## RuRhPt2Al4 (P4mm), (110) surface, 10.9 Å film
r²SCAN results
mean distance to the nearest neighbour: 2.527 Å
distance between the film's outermost nuclei: 8.922 Å
shortest distance between two atoms: 2.417 Å

## CeN (Fm-3m), (110) surface, 5.3 Å film
r²SCAN results
mean distance to the nearest neighbour: 2.415 Å
distance between the film's outermost nuclei: 3.482 Å
shortest distance between two atoms: 2.339 Å

## ordered Ta0.625Nb0.375 (P4/mmm), (110)-oriented surface, thickness t = 4.6 Å
r²SCAN results
mean distance to the nearest neighbour: 2.680 Å
distance between the film's outermost nuclei: 2.383 Å
shortest distance between two atoms: 2.661 Å

## MgHfIr2 (P4/mmm), (110)-oriented surface, thickness t = 9.1 Å
r²SCAN results
mean distance to the nearest neighbour: 2.692 Å
distance between the film's outermost nuclei: 7.261 Å
shortest distance between two atoms: 2.634 Å

## Au3Cu2, (001)-cut slab, t_film ≈ 13 Å, surface ∥ parent {111}_tet, Zn replacing the outermost Au
GGA-PBEsol results
mean distance to the nearest neighbour: 2.520 Å
height between the outermost atoms: 11.28 Å
distance from a replaced site to the nearest atom of the rest of the film: 2.429 Å

## Mn3Ga4 (R-3m), (10-11)-oriented surface, thickness t = 10.6 Å
r²SCAN results
mean distance to the nearest neighbour: 2.521 Å
distance between the film's outermost nuclei: 10.27 Å
shortest distance between two atoms: 2.499 Å

## Hf3TiBi2P2 (P3m1), (11-20) surface, 9.4 Å film
r²SCAN results
mean distance to the nearest neighbour: 2.563 Å
distance between the film's outermost nuclei: 8.510 Å
shortest distance between two atoms: 2.353 Å

## BaPdO3 (C2/m), (110)-oriented surface, thickness t = 9.7 Å
HSE results
mean distance to the nearest neighbour: 2.130 Å
distance between the film's outermost nuclei: 7.965 Å
shortest distance between two atoms: 1.984 Å

## Sr2CuFeO3S (P4/nmm), (100) surface, 7.7 Å film
r²SCAN results
mean distance to the nearest neighbour: 2.141 Å
distance between the film's outermost nuclei: 6.567 Å
shortest distance between two atoms: 1.842 Å

## FeCo2B, (010)-cut slab, approx. thickness 10 Å, Ni instead of the outermost Co
GGA-PBEsol results
mean distance to the nearest neighbour: 2.011 Å
height between the outermost atoms: 8.811 Å
distance from a replaced site to the nearest atom of the rest of the film: 1.960 Å

## orthorhombic SnSe (Pnma), nanosheet, layer count 3
r²SCAN+rVV10 results
mean distance to the nearest neighbour: 2.735 Å
height between the outermost atoms: 14.52 Å
mean spacing of the layers: 5.777 Å

## Cu7GaSi2 (I4/mmm), (100) surface, 7.9 Å film
r²SCAN results
mean distance to the nearest neighbour: 2.349 Å
distance between the film's outermost nuclei: 7.461 Å
shortest distance between two atoms: 2.264 Å

## Sc2NiAl, (110)-cut slab, approx. thickness 9 Å, In instead of the outermost Al
GGA-PBEsol results
mean distance to the nearest neighbour: 2.643 Å
height between the outermost atoms: 7.096 Å
distance from a replaced site to the nearest atom of the rest of the film: 2.923 Å

## ordered YTe0.5S0.5 (P63/mmc), (11-20)-oriented surface, thickness t = 10.0 Å
r²SCAN results
mean distance to the nearest neighbour: 2.766 Å
distance between the film's outermost nuclei: 8.695 Å
shortest distance between two atoms: 2.633 Å

## Mn8Co (I4/mmm), (100) surface, 11.0 Å film
GGA-PBEsol results
remark: doubtful
mean distance to the nearest neighbour: 2.393 Å
distance between the film's outermost nuclei: 9.909 Å
shortest distance between two atoms: 2.361 Å

## Ta2NbGe2 (P4/mbm), (100) surface, 3.4 Å film
r²SCAN results
mean distance to the nearest neighbour: 2.697 Å
distance between the film's outermost nuclei: 2.344 Å
shortest distance between two atoms: 2.663 Å